r2SCAN run on monoclinic CaSiO₃ (C2/c) finished: average Ca Bader charge = 1.63 e, average Si Bader charge = 3.31 e, average O Bader charge = -1.65 e
r2SCAN run on rhombohedral GeTa₃(PO₄)₆ (R3) finished: average Ge Bader charge = 2.75 e, average Ta Bader charge = 3.05 e, average P Bader charge = 3.93 e, average O Bader charge = -1.48 e
r2SCAN run on tetragonal LaCo₄ (I4/mmm) finished: average La Bader charge = 1.45 e, average Co Bader charge = -0.36 e
r2SCAN run on UIrAl (P-62m) finished: average U Bader charge = 1.42 e, average Ir Bader charge = -2.97 e, average Al Bader charge = 1.55 e
r2SCAN+rVV10 run on triclinic C₁₀H₅F₄MnO₂ (P1̄) finished: average Mn Bader charge = 1.06 e, average H Bader charge = 0.12 e, average C Bader charge = 0.35 e, average O Bader charge = -1.20 e, average F Bader charge = -0.68 e
r2SCAN run on tetragonal CaZn₂Ge₂ (I4/mmm) finished: average Ca Bader charge = 1.42 e, average Zn Bader charge = 0.14 e, average Ge Bader charge = -0.85 e
r2SCAN run on tetragonal NiPd₂ (I4/mmm) finished: average Ni Bader charge = 0.34 e, average Pd Bader charge = -0.17 e
r2SCAN run on monoclinic Ti₃TaC (C2/m) finished: average Ti Bader charge = 1.19 e, average Ta Bader charge = -1.33 e, average C Bader charge = -2.25 e
r2SCAN run on tetragonal Ta₂Au (P4₂/mnm) finished: average Ta Bader charge = 0.74 e, average Au Bader charge = -1.47 e
r2SCAN run on Cu2Au4Zn5 (P2/m) finished: average Cu Bader charge = 0.17 e, average Au Bader charge = -0.66 e, average Zn Bader charge = 0.46 e
r2SCAN run on cubic Mn₆Ni₁₆As₇ (Fm3̄m) finished: average Mn Bader charge = 0.76 e, average Ni Bader charge = -0.13 e, average As Bader charge = -0.36 e
r2SCAN run on monoclinic CsEu(CO₃)₂ (C2/c) finished: average Cs Bader charge = 0.90 e, average Eu Bader charge = 2.19 e, average C Bader charge = 2.36 e, average O Bader charge = -1.30 e
r2SCAN run on monoclinic Pd₂Pt₄Ag (C2/m) finished: average Pd Bader charge = 0.07 e, average Pt Bader charge = -0.09 e, average Ag Bader charge = 0.24 e
r2SCAN+U run on monoclinic Ce₃Th₃O₁₁ (Pm) finished: average Ce Bader charge = 2.22 e, average Th Bader charge = 2.77 e, average O Bader charge = -1.36 e
r2SCAN run on trigonal Y₂Pd₃PtIn₂ (P3m1) finished: average Y Bader charge = 1.78 e, average Pd Bader charge = -0.96 e, average Pt Bader charge = -1.44 e, average In Bader charge = 0.37 e
r2SCAN run on tetragonal Sr₂Mg (P4/mmm) finished: average Sr Bader charge = 0.73 e, average Mg Bader charge = -1.46 e
r2SCAN run on Fe3Pt3Cu2 (Immm) finished: average Fe Bader charge = 0.75 e, average Pt Bader charge = -0.81 e, average Cu Bader charge = 0.10 e
r2SCAN run on FeRhP6 (C2/m) finished: average Fe Bader charge = 0.44 e, average Rh Bader charge = -0.02 e, average P Bader charge = -0.07 e
r2SCAN+rVV10 run on Cs2YCuBr6 (Fm-3m) finished: average Cs Bader charge = 0.86 e, average Y Bader charge = 2.05 e, average Cu Bader charge = 0.64 e, average Br Bader charge = -0.73 e
r2SCAN+rVV10 run on triclinic CaSb₂F₁₂ (P1̄) finished: average Ca Bader charge = 1.73 e, average Sb Bader charge = 3.40 e, average F Bader charge = -0.71 e
r2SCAN+rVV10 run on monoclinic Na₂Sr₂US₆ (C2/m) finished: average Na Bader charge = 0.87 e, average Sr Bader charge = 1.52 e, average U Bader charge = 2.21 e, average S Bader charge = -1.16 e
r2SCAN run on cubic BaNi₃As₃ (Pm3̄n) finished: average Ba Bader charge = 1.39 e, average Ni Bader charge = -0.03 e, average As Bader charge = -0.43 e
r2SCAN+U run on monoclinic ScW₄O₁₂ (C2/m) finished: average Sc Bader charge = 2.12 e, average W Bader charge = 3.02 e, average O Bader charge = -1.18 e
r2SCAN run on rhombohedral Li₄Er₃TmS₈ (R3̄m) finished: average Li Bader charge = 0.91 e, average Er Bader charge = 1.96 e, average Tm Bader charge = 1.97 e, average S Bader charge = -1.44 e
r2SCAN run on V3Ru4Si (R-3m) finished: average V Bader charge = 1.12 e, average Ru Bader charge = -0.94 e, average Si Bader charge = 0.41 e
r2SCAN run on rhombohedral Y₄Rh₂Ag (R3̄m) finished: average Y Bader charge = 1.52 e, average Rh Bader charge = -2.41 e, average Ag Bader charge = -1.26 e
r2SCAN+U run on monoclinic MnF₃ (C2/c) finished: average Mn Bader charge = 2.09 e, average F Bader charge = -0.70 e
r2SCAN run on tetragonal PrNdO₂Cl₂ (P4mm) finished: average Pr Bader charge = 2.19 e, average Nd Bader charge = 2.18 e, average O Bader charge = -1.38 e, average Cl Bader charge = -0.80 e
r2SCAN+rVV10 run on La5P4O (I4) finished: average La Bader charge = 1.69 e, average P Bader charge = -1.75 e, average O Bader charge = -1.43 e
r2SCAN run on orthorhombic Ba₅Sr₃ (Cmmm) finished: average Ba Bader charge = 0.17 e, average Sr Bader charge = -0.28 e
r2SCAN run on CsLiAc2O4 (Cmcm) finished: average Cs Bader charge = 0.79 e, average Li Bader charge = 0.88 e, average Ac Bader charge = 2.17 e, average O Bader charge = -1.50 e
r2SCAN run on hexagonal YCo₃Al₂ (P6/mmm) finished: average Y Bader charge = 1.65 e, average Co Bader charge = -1.56 e, average Al Bader charge = 1.51 e